Simulation summary

Calculations on the reaction PH3(g) + H* → PH2* + H2(g) (exchange with a surface group; the two bonds swap partners) at a surface Si atom on H-covered Si(001)-2×1 (2.36 nm² cell) with transition-state theory on r2SCAN+rVV10 (remark: not checked against measurements) yield a log10 of the rate of crossing the barrier in s⁻¹ (from the gas at 1 Torr, per free site, 400 °C) of -11.5, a log10 of the rate of crossing the barrier in s⁻¹ (from the gas at 1 Torr, per free site, 600 °C) of -8.1, a log10 of the rate of crossing the barrier in s⁻¹ (from the gas at 1 Torr, per free site, 800 °C) of -5.9 and a log10 of the rate of crossing the barrier in s⁻¹ (from the gas at 1 Torr, per free site, 1000 °C) of -4.4.
Calculations on the etch step NF3(g) → F (on 2 Cu) + NF2 (on 2 Cu) (NF3 breaking its N-F bond) on clean Cu(110) slab (1.08 nm² surface cell) with transition-state theory on rev-vdW-DF2//r2SCAN+rVV10 (remark: not checked against measurements) yield a log10 of the rate of crossing the barrier in s⁻¹ (from the gas at 1 Torr, per free site, 25 °C) of 3.7, a log10 of the rate of crossing the barrier in s⁻¹ (from the gas at 1 Torr, per free site, 250 °C) of 3.2 and a log10 of the rate of crossing the barrier in s⁻¹ (from the gas at 1 Torr, per free site, 600 °C) of 3.1.
Calculations on the reaction SiHCl3(g) → SiHCl2* + Cl* (dissociative adsorption; SiHCl2 goes to the C atom and Cl to the Si atom) at two bonded surface atoms (bare Si and bare C) on otherwise H-saturated 4H-SiC(11-20) (1.07 nm² surface cell) with transition-state theory on rev-vdW-DF2//r2SCAN+rVV10 (remark: r2SCAN+rVV10 missed its lab check on barriers) yield a log10 of the rate of crossing the barrier in s⁻¹ (from the gas at 1 Torr, per free site, 1100 °C) of 2.2, a log10 of the rate of crossing the barrier in s⁻¹ (from the gas at 1 Torr, per free site, 1350 °C) of 2.1, a log10 of the rate of crossing the barrier in s⁻¹ (from the gas at 1 Torr, per free site, 1600 °C) of 2.0, a log10 of the rate constant of crossing the barrier in s⁻¹ (from the adsorbed state, 1100 °C) of 11.4 and a log10 of the rate constant of crossing the barrier in s⁻¹ (from the adsorbed state, 1350 °C) of 11.5.
Calculations on the etch step F2(g) → F (on a further Ge) + F (on its neighbour Ge and a further Ge), with the surface's Ge-Ge parted (the first reaction of F2 near the Si-Ge back bond of (*Ge)(*Si)SiF2; once the site has reacted with 1 F2) on Si0.5Ge0.5(100)-(2×1), with one F on each dimer atom (initial bonded neighbors of one Si at the site: F 1.59 Å, F 1.59 Å, Si 2.34 Å, Ge 2.38 Å, 1.22 nm² slab cell) with transition-state theory on r2SCAN+rVV10 (remark: this method missed its lab check on barriers; another bond may react more easily; one random arrangement of the alloy; the saddle may be that of another motion) yield a log10 of the rate of crossing the barrier in s⁻¹ (from the gas at 1 Torr, per free site, 250 °C) of 4.6, a log10 of the rate of crossing the barrier in s⁻¹ (from the gas at 1 Torr, per free site, 600 °C) of 4.2 and a log10 of the rate constant of crossing the barrier in s⁻¹ (from the adsorbed state, 25 °C) of 11.9.
With transition-state theory on HSE06-D3(BJ)//r2SCAN+rVV10, we obtain for the reaction O-Hf(C5H5)(OH)2* + H2O → O-Hf(OH)3* + CpH (co-reactant's ligand exchange; following O-H* + HfCp(NMe2)3 → O-Hf(C5H5)(NMe2)2* + HNMe2 and then O-Hf(C5H5)(NMe2)2* + H2O → O-Hf(C5H5)(NMe2)(OH)* + HNMe2 and then O-Hf(C5H5)(NMe2)(OH)* + H2O → O-Hf(C5H5)(OH)2* + HNMe2; the grafted Hf is bonded to one O of the surface) on α-cristobalite SiO2(101) with 4.9 single silanols per nm² (1.63 nm² cell) (remark: r2SCAN+rVV10 missed its lab check on barriers; a higher saddle may lie on the way) a log10 of the rate of crossing the barrier in s⁻¹ (from the gas at 1 Torr, per free site, 100 °C) of -5.7, a log10 of the rate of crossing the barrier in s⁻¹ (from the gas at 1 Torr, per free site, 200 °C) of -4.0, a log10 of the rate of crossing the barrier in s⁻¹ (from the gas at 1 Torr, per free site, 300 °C) of -2.9, a log10 of the rate of crossing the barrier in s⁻¹ (from the gas at 1 Torr, per free site, 400 °C) of -2.1, a log10 of the rate constant of crossing the barrier in s⁻¹ (from the adsorbed state, 100 °C) of -3.9 and a log10 of the rate constant of crossing the barrier in s⁻¹ (from the adsorbed state, 200 °C) of -0.4.
With transition-state theory on rev-vdW-DF2//r2SCAN+rVV10, we obtain for the etch step HBr(g) → Br (on 1 Co and 1 Si) + H (on 1 Co and 1 Si) (HBr breaking its H-Br bond) on clean CoSi2(111) surface terminated by a Si-Co-Si trilayer (1.10 nm² surface cell) (remark: not checked against measurements) a log10 of the rate of crossing the barrier in s⁻¹ (from the gas at 1 Torr, per free site, 250 °C) of 4.4, a log10 of the rate of crossing the barrier in s⁻¹ (from the gas at 1 Torr, per free site, 600 °C) of 4.0, a log10 of the rate constant of crossing the barrier in s⁻¹ (from the adsorbed state, 25 °C) of 11.2 and a log10 of the rate constant of crossing the barrier in s⁻¹ (from the adsorbed state, 250 °C) of 11.6.
With transition-state theory on ωB97M-V//r2SCAN+rVV10, we obtain for the reaction H2(g) + Cl* → H* + HCl(g) (exchange with a surface group; the two bonds swap partners) at a surface Ge atom on chlorine-terminated Ge(110) surface (1.36 nm² surface cell) (remark: not checked against measurements; a higher saddle may lie on the way; includes the strain of a crowded layer) a log10 of the rate of crossing the barrier in s⁻¹ (from the gas at 1 Torr, per free site, 300 °C) of -13.5, a log10 of the rate of crossing the barrier in s⁻¹ (from the gas at 1 Torr, per free site, 400 °C) of -10.9 and a log10 of the rate of crossing the barrier in s⁻¹ (from the gas at 1 Torr, per free site, 500 °C) of -8.9.
Calculations on the etch step CHF3(g) → CHF2 (on 1 Ir) + F (on 1 Ir) (CHF3 breaking its C-F bond) on clean Ir(111) slab (1.02 nm² surface cell) with transition-state theory on RPBE//r2SCAN+rVV10 (remark: not checked against measurements; a structure isn't fully relaxed) yield a log10 of the rate of crossing the barrier in s⁻¹ (from the gas at 1 Torr, per free site, 25 °C) of -36.4, a log10 of the rate of crossing the barrier in s⁻¹ (from the gas at 1 Torr, per free site, 250 °C) of -19.6 and a log10 of the rate of crossing the barrier in s⁻¹ (from the gas at 1 Torr, per free site, 600 °C) of -10.3.
Calculations on the reaction N-MoCl4* + NH3 → N-MoCl3(NH2)* + HCl (co-reactant's ligand exchange; following N-H* + MoCl5 → N-MoCl4* + HCl; the grafted Mo is bonded to one N of the surface; one surface proton has also moved) on β-Si3N4 (0001) surface with NH2 and NH densities of 6.0 and 6.0 nm⁻², respectively (1.50 nm² surface cell) with transition-state theory on rev-vdW-DF2//r2SCAN+rVV10 (remark: r2SCAN+rVV10 missed its lab check on barriers; the products lie above the transition state) yield a log10 of the rate of crossing the barrier in s⁻¹ (from the gas at 1 Torr, per free site, 100 °C) of -2.9, a log10 of the rate of crossing the barrier in s⁻¹ (from the gas at 1 Torr, per free site, 200 °C) of -1.6, a log10 of the rate of crossing the barrier in s⁻¹ (from the gas at 1 Torr, per free site, 300 °C) of -0.7, a log10 of the rate of crossing the barrier in s⁻¹ (from the gas at 1 Torr, per free site, 400 °C) of 0.0, a log10 of the rate constant of crossing the barrier in s⁻¹ (from the adsorbed state, 100 °C) of -2.1 and a log10 of the rate constant of crossing the barrier in s⁻¹ (from the adsorbed state, 200 °C) of 1.2.
With transition-state theory on ωB97M-V//r2SCAN+rVV10, we obtain for the ligand transfer F* + SiCl4 → Cl* + SiFCl3, which hands Cl to a top Hf atom (originally bonded to 5 F and 3 O; already with 1 Cl in place of as many F) on fluorinated (-111) surface of monoclinic HfO2 with 18.3 F atoms per nm² (1.31 nm² surface cell) (remark: r2SCAN+rVV10 missed its lab check on barriers; a higher saddle may lie on the way; the products lie above the transition state; the starting surface has a lower form; the surface is metastable, as it has a lower form) a log10 of the rate of crossing the barrier in s⁻¹ (from the gas at 1 Torr, per free site, 150 °C) of -8.5, a log10 of the rate of crossing the barrier in s⁻¹ (from the gas at 1 Torr, per free site, 250 °C) of -6.8, a log10 of the rate of crossing the barrier in s⁻¹ (from the gas at 1 Torr, per free site, 350 °C) of -5.7, a log10 of the rate constant of crossing the barrier in s⁻¹ (from the adsorbed state, 150 °C) of -2.9, a log10 of the rate constant of crossing the barrier in s⁻¹ (from the adsorbed state, 250 °C) of -0.3 and a log10 of the rate constant of crossing the barrier in s⁻¹ (from the adsorbed state, 350 °C) of 1.5.
With transition-state theory on ωB97M-V//r2SCAN+rVV10, we obtain for the reaction GaCl3(g) + H* → GaCl2* + HCl(g) (exchange with a surface group; the molecule's Cl atom bonds to the surface group's H atom, and the rest of the molecule stays on the surface) at a surface Al atom on H-covered AlN(0001) (H on three top atoms in four, 1.00 nm² cell) (remark: not checked against measurements) a log10 of the rate of crossing the barrier in s⁻¹ (from the gas at 1 Torr, per free site, 1100 °C) of 2.4, a log10 of the rate of crossing the barrier in s⁻¹ (from the gas at 1 Torr, per free site, 1350 °C) of 2.4, a log10 of the rate of crossing the barrier in s⁻¹ (from the gas at 1 Torr, per free site, 1600 °C) of 2.4, a log10 of the rate constant of crossing the barrier in s⁻¹ (from the adsorbed state, 1100 °C) of 6.3, a log10 of the rate constant of crossing the barrier in s⁻¹ (from the adsorbed state, 1350 °C) of 7.4 and a log10 of the rate constant of crossing the barrier in s⁻¹ (from the adsorbed state, 1600 °C) of 8.2.
Calculations on the reaction OH* + EtSH → SEt* + H2O (surface group's replacement) on hydroxylated TiO2 (anatase) (001), 4.7 terminal OH/nm^2 (1.28 nm² surface cell) with transition-state theory on RPBE//r2SCAN+rVV10 (remark: not checked against measurements; the barrier may be largely the molecule's release from another site; the products lie above the transition state) yield a log10 of the rate of crossing the barrier in s⁻¹ (from the gas at 1 Torr, per free site, 100 °C) of -16.6, a log10 of the rate of crossing the barrier in s⁻¹ (from the gas at 1 Torr, per free site, 200 °C) of -12.9, a log10 of the rate of crossing the barrier in s⁻¹ (from the gas at 1 Torr, per free site, 300 °C) of -10.5 and a log10 of the rate of crossing the barrier in s⁻¹ (from the gas at 1 Torr, per free site, 400 °C) of -8.7.
With transition-state theory on rev-vdW-DF2//r2SCAN+rVV10, we obtain for the reaction PH3(g) → PH2* + H* (dissociative adsorption; PH2 goes to the Ga atom and H to the As atom) at a threefold atom at the trench's edge and the dimer atom that it bears (bare Ga and bare As) on clean (001) surface of GaAs in the β2(2×4) structure (2.55 nm² surface cell) (remark: r2SCAN+rVV10 missed its lab check on barriers) a log10 of the rate of crossing the barrier in s⁻¹ (from the gas at 1 Torr, per free site, 400 °C) of -1.6, a log10 of the rate of crossing the barrier in s⁻¹ (from the gas at 1 Torr, per free site, 550 °C) of -0.8, a log10 of the rate of crossing the barrier in s⁻¹ (from the gas at 1 Torr, per free site, 700 °C) of -0.2, a log10 of the rate constant of crossing the barrier in s⁻¹ (from the adsorbed state, 400 °C) of 4.2, a log10 of the rate constant of crossing the barrier in s⁻¹ (from the adsorbed state, 550 °C) of 5.7 and a log10 of the rate constant of crossing the barrier in s⁻¹ (from the adsorbed state, 700 °C) of 6.7.